Calculated properties

compound, symmetry, case, functional, remark, result
PbN3Cl, P2_1/m, "neutral N monovacancy (site 1 of 3), relative to the pure elements, supercell of 40 atoms", PET-OMat-S (machine-learned potential), -, formation energy -0.67 eV
LaPd2GaGe, P4/nmm, "(100) surface, 6.5 Å thick film", rev-vdW-DF2, -, electronic density of states near the Fermi level (within about 0.2 eV) 0.720 states/eV per atom
Cs4RhO4, C2/m, "(010) surface, 6.6 Å thick film", r2SCAN, -, max. atomic spin moment m_s 1.434 Bohr magnetons
ordered Cd0.8Hg0.2O, I4/m, "(001) surface, 7.1 Å thick film", HSE06, -, ionisation energy 5.47 eV
ordered In0.25Ga0.75S, Cm, -, rev-vdW-DF2, -, direction-averaged hole mass m_h (harmonic mean) 0.334 m_0; enthalpy of mixing ΔH_mix from the P63/mmc end members GaS and InS 18.74 meV per atom
WIr2Ga, P4/mmm, "(110) surface, 6.0 Å film", HSEsol+SOC, doubtful: it includes the strain energy of another functional's geometry, surface energy 3.10 J m-2
V3Cr4, R-3, "Ti substituting for Cr (next to 8 Cr), 1 in 16", LDA, doubtful: it includes the strain energy of another functional's geometry, energy of substitution 0.43 eV
ordered Rb0.6Li0.4I, Immm, "(010) surface, 12.2 Å thick film", HSE06, -, calculated electronic band gap 4.29 eV
TaNi8, I4/mmm, -, PBEsol+DMFT, -, largest long-lived d-shell local moment in the paramagnetic state 0.169 Bohr magnetons; largest unscreened (instantaneous) d-shell local moment 1.032 Bohr magnetons
Nb5Ru, C2/m, -, r2SCAN, -, electronic density of states near the Fermi level (within about 0.4 eV) 0.809 states/eV per atom
Sr2Zn6Ga3, -, "(10-10) film, about 13 Å thick (on the ordered crystal's own axes), with Tl for the outermost Ga", LDA, -, calculated electronic band gap 0.00 eV
BaZn2Al5, Immm, -, r2SCAN, -, electronic density of states near the Fermi level (within about 0.2 eV) 0.251 states/eV per atom
Ga2SiS, I-42d, "(110) surface, 11.7 Å thick film", HISS, -, ionisation energy 5.77 eV
RhPdAs, P4/nmm, "(100) surface, 9.6 Å thick film", r2SCAN, -, electronic density of states near the Fermi level (within about 0.2 eV) 0.474 states/eV per atom
TiRu2Ni3Al4, -, "(110) surface slab, thickness ~8 Å, Pt replacing the outermost Al atoms", r2SCAN, -, E_vac − E_F 5.07 eV
silicon monophosphide, R3m, "nanosheet, thickness of 2 layers", HLE17, -, ionisation energy 6.94 eV
LaPd6In, P4/mmm, -, optB86b-vdW, -, calculated E_gap (HOMO-LUMO) 0.000 eV
CaCu2O2, I4_1/amd, "Co dopant on a Cu site, dopant: Co, 12.5%", r2SCAN, -, lattice parameter c 9.221 Å; ⟨d⟩ from the doped site to its 2 NNs 1.813 Å; relative change in volume per atom 4.572 %
Hg6SSe5, Cm, "neutral Hg monovacancy (site 2 of 6), relative to the pure elements, supercell of 24 atoms", PBEsol, -, formation energy 1.93 eV
BaHfV2O8, P-3m1, -, PBEsol, -, incompressibility 71 GPa
Cu2ZrSSeTe, C2/m, "(001) surface, 21.1 Å film", PBEsol, -, CBM depth below vacuum 4.13 eV
Sc6P3Sb2Bi, C2/m, -, PBEsol, -, formation enthalpy -1.20 eV atom⁻¹
AsTeS2, P1, -, PET-OMat-S+D3(BJ) (machine-learned potential), doubtful: it relaxed to a cell whose proportions differ from the given one's by over 8%, formation enthalpy -0.08 eV atom⁻¹
Ta3VPt4, Fmm2, -, PBEsol, -, electronic density of states near the Fermi level (within about 0.4 eV) 0.762 states/eV per atom; spin polarization P close to the Fermi level -7.62 %; max. atomic spin moment m_s 0.701 Bohr magnetons; enthalpy of mixing ΔH_mix from the Pmma end members VPt and TaPt 3.528 meV per atom
Pb2SnS3, -, "(100) surface slab, ≈8-Å-thick layer, film plane {110} in the underlying cubic frame, outermost Pb exchanged for Hg", vdW-DF-cx, -, calculated min. direct gap 0.592 eV
SrCuP, P-6m2, "(11-20) surface, 6.1 Å film", r²SCAN+SOC, doubtful: it includes the strain energy of another functional's geometry, surface energy 1.02 J m-2
tantalum disilicide, P3_112, "Al dopant on a Ta site, 1 of 9 replaced", HSE06, "doubtful: the average over energy may be far from the value at the Fermi level itself, and can even change the other way", electronic density of states near the Fermi level (within about 0.4 eV) 0.229 states/eV per atom
RuCd2C6N6, P-31m, "As dopant on a N site, dopant: As, 5.56%", r²SCAN50, -, calculated largest gap near E_F 5.972 eV; calculated E_gap (HOMO-LUMO) 5.972 eV
NiCu5In2, P4/mmm, "neutral In monovacancy (next to 12 Cu), 32-atom supercell", r2SCAN, -, average outward displacement of the defect's nearest neighbors -0.107 Å; largest displacement of a host atom 0.138 Å
Zr2Sn, I4/mcm, "(101) surface, 4.4 Å thick film", r2SCAN, -, calculated electronic band gap 0.00 eV
Ba4LaSn3O12, Im-3m, "Bi substituting for Sn, 1 in 6", r²SCAN+SOC, -, electronic density of states near the Fermi level (within about 0.4 eV) 0.554 states/eV per atom
MgNiO3, Pnma, "(100) surface, 7.7 Å thick film", AM05, -, E_vac − E_F 5.94 eV